Calculated properties

compound & symmetry & system & method & remark & result \\
\hline
N$_2$ on clean Mo(110) & - & associative (non-dissociative) adsorption at 0.89 nm⁻² & rev-vdW-DF2 & - & shortest N(adsorbate)-Mo(surface) bond length 2.07 Å \\
freestanding ZnO thin film with (0001) orientation and 6 cation layers derived from the wurtzite structure (P63mc) & - & bare, faces named by its polarization as cut & r2SCAN on r2SCAN+rVV10 geometries & not checked against measurements; the film left that phase as it relaxed, and what it became depends on the search & slab energy in excess of the bulk crystal divided by the total area of both surfaces 1.732 J/m2; ΔE vs. bulk WZ (P63mc) 325.8 meV per cation; vacuum level offset ΔE$_{vac}$ (positive polar face minus negative polar face) 0.00 eV \\
aqueous conversion of [Fe(C4H4O6)(H2O)3] (octahedral, quintet, ligand bound by 1 alcohol OH and 2 carboxyl O, protonated at alcohol O and coordinated alcohol O) to [Fe(C4H4O6)(H2O)4] (octahedral, quintet, ligand bound by 2 carboxyl O, protonated at alcohol O ×2) & - & balanced by liquid water; ligand, in any protonation state: L-tartrate & PBE0-D3(BJ)/SMD//B3LYP-D4 with no outer waters & not checked against measurements & standard Gibbs energy change at 25 °C 9.6 kJ mol⁻¹ \\
unsupported (010) thin film of brookite-phase TiO$_2$ with 6 cation layers & - & indices based on a 9.2 × 5.4 × 5.1 Å unit cell, bare surfaces & LDA on r2SCAN+rVV10 geometries & not checked against measurements; these methods wrongly put other TiO2 phases below rutile & total energy referenced to the bulk rutile structure (space group P42/mnm) 259.4 meV per cation; relative energy of the corresponding bulk phase (bulk rutile, P42/mnm, taken as zero) -31.7 meV per cation \\
gaseous TeH(NCO) & - & name: hydrido(isocyanato)tellurium & ωB97M-V//ωB97X-D3(BJ) & - & Te 5p weight in the hole orbital created by vertical ionization 81 %; N 2p weight in the hole orbital created by vertical ionization 10 %; O 2p weight in the hole orbital created by vertical ionization 6 %; hole-orbital RMS radius (vertical ionisation) 1.9 Å \\
amorphous InGaZnO$_4$ cooled from the melt at 270 K/ps & - & O atom (bonded to 2 Ga and 1 Zn; 3.23 Å from the defect) at an O vacancy holding one H (charge +1; as H on metal; the missing O was bonded to 1 In and 3 Zn; nearest metals Zn at 1.9 Å, Zn at 1.9 Å, Zn at 2.3 Å, In at 2.4 Å and Ga at 3.6 Å) & LAK on r2SCAN geometries & such values missed their lab check; a learned potential made the glass & NQCC C_Q for ¹⁷O 5.18 MHz \\
Bi_1 on monolayer WSe$_2$ & - & unreacted on the surface & PBEsol & the same calculation in r2SCAN+rVV10 missed its lab check & E$_b$ = E$_{slab}$ + E$_{atom}$ − E$_{slab}$+atom 0.26 eV \\
amorphous In-Ga-Zn oxide (In:Ga:Zn = 1:3:2) & - & Ga atom (bonded to 4 O; 4.00 Å from the defect) at an O vacancy holding one H (charge -1; as H on metal; the missing O was bonded to 2 In and 1 Ga; nearest metals In at 1.4 Å, In at 1.8 Å, Ga at 2.3 Å, Zn at 3.4 Å and Zn at 3.4 Å) & r2SCAN & not checked against measurements; a learned potential made the glass; metals trap two of the electrons, and in HSE06 such forms are almost never as stable as charge +1; without the cell's charged background, about 0.2 eV higher per unit of positive charge; with the core hole its sign may differ & initial-state ΔBE(Ga 1s) vs. the Ga mean in the defect-free film -0.29 eV; initial-state Ga 1s core-level shift (CLS) from the same atom's binding energy in the pristine structure 0.10 eV \\
single gas-phase pair of neutral Ti and Cu atoms & - & lowest electronic state found, relative to the separated-atom limit & scalar-relativistic ωB97M-V & not checked against measurements & interaction energy ΔE$_{int}$ at 1.1 Å 45.19 eV; interaction energy ΔE$_{int}$ at 1.2 Å 28.07 eV; interaction energy ΔE$_{int}$ at 1.3 Å 17.47 eV; interaction energy ΔE$_{int}$ at 1.4 Å 10.94 eV; interaction energy ΔE$_{int}$ at 1.5 Å 6.850 eV; interaction energy ΔE$_{int}$ at 1.6 Å 4.224 eV \\
single gas-phase pair of neutral Ru and Os atoms & - & lowest electronic state found, relative to the separated-atom limit & scalar-relativistic ωB97M-V & not checked against measurements & interaction energy ΔE$_{int}$ at 0.4 Å 7581.8 eV; interaction energy ΔE$_{int}$ at 0.45 Å 5260.1 eV; interaction energy ΔE$_{int}$ at 0.5 Å 3716.8 eV; interaction energy ΔE$_{int}$ at 0.6 Å 2001.3 eV; interaction energy ΔE$_{int}$ at 0.7 Å 1146.4 eV; interaction energy ΔE$_{int}$ at 0.8 Å 667.4 eV \\
Si(111):H (1 H per topmost Si) & - & ordered monolayer of the alkyne C8H6 (Si-H* + R-C≡CH → Si-CH=CHR*, R = phenyl), 3.91 × 10¹⁴ molecules/cm², 2 per cell & rev-vdW-DF2 & this kind of calculation missed its lab check & adlayer thickness from the outermost atom of the uncoated surface to that of the adsorbates, disregarding hydrogen 6.9 Å \\
interstitial H near the interface of amorphous Al2O3 on amorphous In3GaZn2O8 & - & 0.2 Å into the amorphous Al2O3 from interface 2, bonded to 1 O at charge +1, bonded to 1 Ga at charge -1 & HISS & one site in one model; one charge is only metastable; the same calculation in HSE06 missed its lab check & E(+1/-1) − E$_V$, with E$_V$ of amorphous In$_3$GaZn$_2$O$_8$ 4.04 eV \\
SiOCH model surface of methylated a-SiO$_2$ (2.8 Si-CH$_3$/nm², 1.4 OH/nm²) & - & reaction [C4H12NSi]* + Ru(C6H6)(chd) → [C4H12NSi]Ru(C6H6)* + chd (Ru(C6H6)(chd) = (benzene)(1,3-cyclohexadiene)ruthenium) at a full inhibitor layer of bis(dimethylamino)dimethylsilane (bound by SiMe2(NMe2)2 + H* → SiC4H12N* + C2H7N; 0.7 per nm²), 1.45 nm² slab cell, gas phase at 10 Pa & transition-state theory on optB88-vdW//r2SCAN+rVV10 & not checked against measurements; from a constrained structure, not a true saddle; one patch of a glass that a learned potential made; the products lie above the transition state; the slab may have a lower form; with estimated vibrations & log10[k(250 °C)/s⁻¹] for the adsorbed precursor state reacting -10.9 \\
otherwise H-covered Si(001) with a (2×1) reconstruction & - & reaction SiH2CH3* + H* → SiH2* + CH4(g) (elimination from an adsorbed fragment; the group's CH3 leaves with the other site's H) at the two atoms of one dimer (Ge-SiH2CH3 and Ge-H), surface cell area 2.36 nm² & ωB97M-V//r2SCAN+rVV10 & not checked against measurements & activation barrier 2.79 eV \\
gas-phase dissociation TeHPh → TePh + H & - & - & B2GP-PLYP-D3(BJ)//ωB97X-D3(BJ) & not checked against measurements & BDE(0 K) 2.56 eV \\
Si vacancy with added 2 H near the interface of SiO2 on the polar faces of 4H-SiC & - & in the 4H-SiC, 3.2 Å away from interface 1 with SiO$_2$, Si face (0001) & HSE06 & one site in one model & net spin magnetic moment in charge state -1 1 μB; maximum Hirshfeld spin moment on a single atom (C), charge state -1 0.56 μB \\
Co(CO)$_3$(NO)/CoSi(100) with mixed Co/Si termination & - & - & rev-vdW-DF2 & this method missed its lab check; a pose with a barely broken bond is lower; some starts fell apart, so it may be short-lived & chemisorption or physisorption energy (negative if bound) -1.92 eV; energy of formation from Co(s), CH$_4$(g), H$_2$O(g), NH$_3$(g) and H$_2$(g) 6.69 eV \\
[GaF$_2$(OH)(H$_2$O)$_3$](aq) & - & S = 0 state in an octahedral environment & ωB97M-V/SMD//B3LYP-D4 with no outer waters & - & IAO net charge q(Ga) 1.37 e; ⟨q$_{IAO}$⟩ of the F ligands -0.68 e; partial charge on the hydroxide ligand from intrinsic atomic orbital analysis -0.58 e; mean IAO charge of the aqua ligands 0.19 e; net atomic charge of the most positive H from IAO population analysis 0.439 e \\
the reaction AlI3* → AlI2* + I* on Cu(111) & - & - & harmonic transition-state theory on rev-vdW-DF2 & this method missed its lab check on barriers; it probably has a faster way to split & log10 of the forward rate constant in s⁻¹ at 200 °C 11.6; log10 of the forward rate constant in s⁻¹ at 300 °C 11.7; log10 of the forward rate constant in s⁻¹ at 400 °C 11.8; base-10 logarithm of the per-site reverse rate constant in s⁻¹ at 300 °C and unit coverages 12.0; log10 of the reaction probability per gas-surface collision at 300 °C 0.0 \\
oxidation of the Ge–H bond in the SiGe cluster model Ge(SiH$_3$)$_2$(OH)–H by HO$_2$⁻ in water & - & 3 extra explicit H2O, [etchant] = 1 M, multistep oxidation pathway & r2SCAN-D4/SMD//B3LYP-D4 & this method missed its lab check & ΔG(separated reactants → reactant complex) at 25 °C 17.8 kJ mol⁻¹; relative Gibbs energy of the intermediate adduct (25 °C, separated reactants taken as zero) 15.0 kJ mol⁻¹; ΔG(isolated reactants → TS2) at 25 °C (H-O forms while Ge-H and O-O break in TS2) 72.1 kJ mol⁻¹; ΔG of the product complex vs. separated reactants (25 °C) -362.3 kJ mol⁻¹ \\
a-In-Ga-O (cation ratio In:Ga = 1:1) & - & O atom (bonded to 1 In and 2 Ga; 2.82 Å from the defect) at an O vacancy (charge 0; the missing O was bonded to 3 In and 1 Ga; nearest metals Ga at 1.7 Å, In at 2.0 Å, In at 2.5 Å, In at 2.7 Å and In at 3.2 Å) & LAK on r2SCAN geometries & such values missed their lab check; a learned potential made the glass; it may ionize in a larger cell & NQCC C_Q for ¹⁷O 3.76 MHz \\
gas-phase ion-pair formation e⁻ + TaF4(NHtBu) → TaF3(NHtBu)⁺ + F⁻ + e⁻ & - & - & ωB97M-V//ωB97X-D3(BJ) & not checked against measurements & thermochemical reaction threshold ΔE(0 K) 9.07 eV \\
Ir(MeCp)(cod) adsorbed on Ir(111) precovered with 5.6 NH per nm² & - & 1.61 nm² cell, cod: 1,5-cyclooctadiene & rev-vdW-DF2 & this method missed its lab check on clean surfaces; the layer has a lower arrangement that the search missed; the search may have missed a lower arrangement of the layer; it binds differently on the clean surface & change in adsorption energy relative to the clean surface (positive = weaker binding) 0.21 eV \\
bare, unpassivated (100) TiN & - & F atom (bonded to N; one of 3 alike) of intact adsorbed NF3, surface coverage 0.86 nm⁻² & RPBE ΔSCF on r2SCAN+rVV10 geometries & its lab check passed, but had no case like this; at best metastable, as a reacted form is lower & E$_B$(F 1s) (E$_F$ = 0, calibrated to one experimental line) 686.75 eV \\
amorphous Ga-Zn oxide (Ga:Zn = 1:1) & - & O atom (bonded to 2 Ga and 1 Zn at 1.85 to 2.05 Å), defect-free, quenched sample 2 & HSE06 on r2SCAN geometries & such values missed their lab check; a learned potential made the glass & NQCC C_Q for ¹⁷O 5.64 MHz \\
fluorine substituting for oxygen in amorphous indium zinc oxide with In:Zn = 1:2 & - & at an O site originally bonded to Zn at 2.02 Å, In at 2.09 Å, In at 2.13 Å, Zn at 2.22 Å, Fermi level at the conduction band minimum, against ½F2 and ½O2 & HSE06 (relaxed in HSE06) & a learned potential made the glass; not checked against measurements; one site in one model; may include the glass's own relaxation & formation energy of the defect in the +1 charge state -0.65 eV \\
Ni(EtCp)2 adsorbed on Ni(111) & - & - & r2SCAN+rVV10//rev-vdW-DF2 & the same calculation in rev-vdW-DF2 missed its lab check & chemisorption or physisorption energy (negative if bound) -1.93 eV; formation energy (reference species: Ni(s), CH$_4$(g), H$_2$(g)) 14.69 eV \\
cubic Al & Fm-3m, #225 & N-S pair (interstitial N and S off-centre on a vacant Al site), 108-site cell, d(N–S) = 3.49 Å, 1 host neighbor in common, CN(N–Al) = 4, CN(S–Al) = 3 & r2SCAN & - & V$_{rel}$(pair) − ΣV_rel(isolated defects) 3.9 Å³; max. displacement of a matrix atom 0.31 Å; partial charge on nitrogen from Bader analysis -2.46 e; shortest N-Al interatomic distance 1.84 Å; partial charge on sulfur from Bader analysis -1.76 e; shortest S-Al interatomic distance 2.32 Å \\
the gas-phase dissociative ionization e⁻ + SiF3(OMe) → SiF2(OMe)⁺ + F + 2 e⁻ & - & - & B2GP-PLYP-D3(BJ)//ωB97X-D3(BJ) & not checked against measurements & thermochemical reaction threshold ΔE(0 K) 14.79 eV \\
amorphous multicomponent oxide with In, Ga and Zn cations in a mole ratio of 3:2:1 & - & O atom (bonded to 1 In, 1 Ga and 1 Zn; 3.26 Å from the defect) at interstitial H (charge +1; as a hydroxyl; nearest metals Ga at 2.4 Å, Zn at 2.5 Å, Ga at 3.1 Å, In at 3.2 Å and Zn at 3.7 Å) & LAK on r2SCAN geometries & such values missed their lab check; a learned potential made the glass & NQCC C_Q for ¹⁷O 4.79 MHz \\
β-Si$_3$N$_4$ & P6$_3$/m, #176 & P$_{\mathrm{Si}}$–O$_{\mathrm{i}}$, charge state 0, total spin 1/2, point group approx. Cs & r2SCAN on HSE06 geometries & - & summed spin population Σρ(N) 0.99 electrons; summed spin population Σρ(O) 0.00 electrons; summed spin population Σρ(P) 0.00 electrons; summed spin population Σρ(Si) 0.01 electrons \\
fluorinated bixbyite In$_2$O$_3$(111) with 3.4 bridging F/nm², after substituting 2 F for each of 1.1 O/nm² & - & removal of one surface atom as InF3(g), surface unit cell of 1.78 nm² & rev-vdW-DF2//r2SCAN+rVV10 & not checked against measurements; an upper bound & minimum removal energy over the sites sampled, any ligands coming from the surface 5.04 eV \\